DFT results

MnFeCoSn (Pmmm) was studied in GGA-PBEsol, where its E_form equals 0.06 eV/atom.
Sc2CF2 (R-3m) was studied in vdW-DF2, where its effective mass of electrons equals 0.74 m₀.
primitive-mixed CuAu Cu2ZnSnS4 was studied in HSE, where its computed band-gap energy equals 1.17 eV.
Ti3Pt4 (I4/mmm) was studied in r²SCAN, where its density of states N(E) averaged over approximately E_F ± 0.2 eV equals 0.676 states/eV per atom.